Simulation summary

Bi2Sb4Se3Te6 (C2/m, #12) by PBE+D3(BJ) => V/N 30.4 A^3/atom
CaSi4 (Fmmm, #69) by MACE-MPA-0 (machine-learned potential) (remark: doubtful) => incompressibility 73 GPa
In4As3P (P-43m, #215), Si_{P} center, 1 out of 4 by LDA (remark: doubtful) => cell spin magnetic moment 0.000 μ_B, largest on-site spin moment 0.000 μ_B
CoB, slab cut parallel to the (010) plane, ~11 Å thick by RPBE => density of states N(E) averaged over approximately EF ± 0.2 eV 0.529 states/eV per atom